rev-vdW-DF2 predicts that the surface step CH3C(O)CHCHCHCH* + O* → CH2C(O)CHCHCHCH* + OH* on the (211) face of iridium (remark: this method missed its lab check; the barrier may be too low, as DFT didn't follow the whole path) has a reaction barrier referenced to the separately adsorbed reactants of 1.20 eV.
r2SCAN+rVV10//rev-vdW-DF2 predicts that the reaction Ru(acac)2* + H* → Ru(acac)* + Hacac* on Al-terminated RuAl(100) (Hacac: acetylacetone (enol), acac: acetylacetonate) (remark: the same calculation in rev-vdW-DF2 missed its lab check; only an estimate, as no saddle converged) has a reaction barrier referenced to the separately adsorbed reactants of 2.16 eV.
r2SCAN+rVV10//rev-vdW-DF2 gives the reaction Ti(N(CH3)2)CpN* + H* → TiCpN* + HN(CH3)2* on N/Ti-terminated TiN(100) (remark: the same calculation in rev-vdW-DF2 missed its lab check; the saddle is only one stage's, and another may be higher; DFT didn't follow the whole path) a reaction barrier referenced to the separately adsorbed reactants of 1.57 eV.
RPBE//rev-vdW-DF2 predicts that the surface step CH2CHCO* + O* → CH2CCO* + OH* on the (111) face of rhodium has a reaction barrier referenced to the separately adsorbed reactants of 1.57 eV.
optB88-vdW//rev-vdW-DF2 gives adsorbed H2 + adsorbed F → adsorbed HF + adsorbed H over Mo(111) (remark: the same calculation in rev-vdW-DF2 missed its lab check; only an estimate, as no saddle converged) a reaction barrier referenced to the separately adsorbed reactants of 0.72 eV.
r2SCAN+rVV10//rev-vdW-DF2 predicts that the reaction Ti(N(CH3)2)2Cl2* + H* → Ti(N(CH3)2)Cl2* + HN(CH3)2* on Al-terminated Al3Ti(110) (remark: the same calculation in rev-vdW-DF2 missed its lab check) has a reaction barrier referenced to the separately adsorbed reactants of 1.36 eV.
rev-vdW-DF2 gives the reaction Rh(CH2CHCH2)3* + H* → Rh(CH2CHCH2)2* + CH3CHCH2* on Al/Rh-terminated RhAl(110) (remark: this method missed its lab check; the saddle is only one stage's, and another may be higher; DFT didn't follow the whole path) a reaction barrier referenced to the separately adsorbed reactants of 0.84 eV.
RPBE//rev-vdW-DF2 predicts that the reaction H2O* + O* → 2 OH* on Al-terminated θ-CuAl2(001) has a reaction barrier referenced to the separately adsorbed reactants of 0.05 eV.
RPBE//rev-vdW-DF2 gives the surface step Ru(OH)* + H* → Ru* + H2O* on a Ru(10-11) surface (remark: the saddle is only one stage's, and another may be higher; DFT didn't follow the whole path) a reaction barrier referenced to the separately adsorbed reactants of 1.52 eV.
r2SCAN+rVV10//rev-vdW-DF2 gives the surface step CCCHCHCHCHCHO* + O* → CCCHCHCHCHCO* + OH* on the (111) face of copper (remark: the same calculation in rev-vdW-DF2 missed its lab check) a reaction barrier referenced to the separately adsorbed reactants of 1.41 eV.
optB88-vdW//rev-vdW-DF2 gives the reaction ZrI4* + Si* → ZrI3* + SiI* on Si-terminated ZrSi2(021) (axes c < a < b) (remark: the same calculation in rev-vdW-DF2 missed its lab check) a reaction barrier referenced to the separately adsorbed reactants of 0.34 eV.
r2SCAN+rVV10//rev-vdW-DF2 predicts that H2O* + O* → 2 OH* on the Si-terminated Mo3Si(110) surface (remark: the same calculation in rev-vdW-DF2 missed its lab check; a lower minimum lies just before the saddle; the top lies below the separated reactants or products) has a reaction barrier referenced to the separately adsorbed reactants of -0.23 eV.
optB88-vdW//rev-vdW-DF2 gives the surface step TaF5* + H* ⟶ TaF4* + HF* on TaSi2(10-12) terminated by Si (remark: the same calculation in rev-vdW-DF2 missed its lab check; the barrier may be too low, as DFT didn't follow the whole path) a reaction barrier referenced to the separately adsorbed reactants of 1.66 eV.
optB88-vdW//rev-vdW-DF2 gives the surface step Si2H6* + Cl* ⟶ SiH3SiH2* + HCl* on NiSi2(111) terminated by Si (remark: the same calculation in rev-vdW-DF2 missed its lab check) a reaction barrier referenced to the separately adsorbed reactants of 1.50 eV.
rev-vdW-DF2 predicts that the reaction Co(CH2CHCH2)* + O* → Co* + CH2CHCH2O* on Co(0001) (remark: this method missed its lab check; the saddle is only one stage's, and another may be higher; DFT didn't follow the whole path) has a reaction barrier referenced to the separately adsorbed reactants of 1.56 eV.
r2SCAN+rVV10//rev-vdW-DF2 gives the reaction Co(iPr-amd)2* + H* → Co(iPr-amd)* + HiPr-amd* on Al/Co-terminated CoAl(110) (HiPr-amd: N,N'-diisopropylacetamidine, iPr-amd: N,N'-diisopropylacetamidinate) (remark: the same calculation in rev-vdW-DF2 missed its lab check; the energy of spin polarization is rev-vdW-DF2's; the program warned about an electronic state; may be too high, as its change with spin is borrowed; the slab's lower magnetic state isn't used) a reaction barrier referenced to the separately adsorbed reactants of 2.11 eV.
RPBE//rev-vdW-DF2 gives the surface step NH2* + O* ⟶ NH* + OH* on Al3Ta(110) terminated by Al a reaction barrier referenced to the separately adsorbed reactants of 1.04 eV.
r2SCAN+rVV10//rev-vdW-DF2 gives Al(CH3)2Cl* + Ti(CH3)Cl3* -> Al(CH3)2Cl2* + Ti(CH3)Cl2* on γ-TiAl(110) with Al termination (remark: the same calculation in rev-vdW-DF2 missed its lab check; the saddle is only one stage's, and another may be higher; DFT didn't follow the whole path; the slab's lower magnetic state isn't used) a reaction barrier referenced to the separately adsorbed reactants of 1.06 eV.
r2SCAN+rVV10//rev-vdW-DF2 predicts that the reaction SiF* + H* → HF* + Si* on Si-terminated tetragonal WSi2(112) (remark: the same calculation in rev-vdW-DF2 missed its lab check; the surface itself rearranges) has a reaction barrier referenced to the separately adsorbed reactants of 2.41 eV.
rev-vdW-DF2 gives the reaction Pt(CH3)* + O* → Pt(CH2)* + OH* on Pt(111) (remark: this method missed its lab check) a reaction barrier referenced to the separately adsorbed reactants of 1.49 eV.
rev-vdW-DF2 predicts that the reaction Pt(Cp)* + H* → Pt* + CpH* on Si-terminated PtSi(011) (axes b < a < c) (remark: this method missed its lab check; only an estimate, as no saddle converged) has a reaction barrier referenced to the separately adsorbed reactants of 1.54 eV.
r2SCAN+rVV10//rev-vdW-DF2 predicts that the reaction Si3H8* + F* → SiH3SiH2SiH2* + HF* on Si-terminated tetragonal MoSi2(112) (remark: the same calculation in rev-vdW-DF2 missed its lab check) has a reaction barrier referenced to the separately adsorbed reactants of 2.06 eV.
optB88-vdW//rev-vdW-DF2 predicts that the reaction MoOCl4* + H* → MoOCl3* + HCl* on Si-terminated Mo5Si3(110) (remark: the same calculation in rev-vdW-DF2 missed its lab check) has a reaction barrier referenced to the separately adsorbed reactants of 2.09 eV.
RPBE//rev-vdW-DF2 predicts that the surface step W(CH3)2* + H* → W(CH3)* + CH4* on the (110) face of tungsten has a reaction barrier referenced to the separately adsorbed reactants of 1.76 eV.
optB88-vdW//rev-vdW-DF2 gives Al(N(CH3)2)2* + ScCl3* → Al(N(CH3)2)2Cl* + ScCl2* on the Al/Sc-terminated Al3Sc(111) surface (remark: the same calculation in rev-vdW-DF2 missed its lab check) a reaction barrier referenced to the separately adsorbed reactants of 0.90 eV.